First-principles data

Compound; Case; Method; Em(V_Lu) for 3D percolation (HSE06) [eV]
scheelite LuVO4; ion: Lu, by: vacancy, directions: 3; a search for hops corrected in HSE06 (with a learned potential, which alone relaxed some or all structures); 2.91